Simulation summary

* ScGa2N3 in Pnma: r²SCAN ΔEf -0.90 eV per atom
* ScWCu2C in P1: r²SCAN calculated density 9.21 g/cc, energy relative to competing phases 127 meV/atom, cohesive energy of the solid 5.66 eV per atom, N(EF) 0.46 per eV per atom